First-principles data

clean C54-TiSi₂(001), surface Ti atom (bonded to 8 Si, and to N of the adsorbate; 0.1 Å above the adsorbate-free surface's top heavy atom; one of 2 alike) beside reacted SiH2(NHtBu)2 (split into C8H21N2Si (on Si and Ti) and H (on Si)), coverage 0.64 per nm²
functional: r²SCAN on r²SCAN+rVV10 geometries
remark: the thin slab distorts; the surface is metastable, as it has a lower form; other products may be lower
ground-state Bader charge of Ti: 1.32 e
q_Bader(Ti) with the core hole (hole charge included): 0.93 e

bare TiN(100), surface Ti atom (bonded to 5 N and H, and to C of the adsorbate; 0.1 Å below the adsorbate-free surface's top heavy atom) beside intact adsorbed GaEt3, coverage 0.86 per nm²
functional: r²SCAN on r²SCAN+rVV10 geometries
ground-state Bader charge of Ti: 1.82 e
q_Bader(Ti) with the core hole (hole charge included): 1.44 e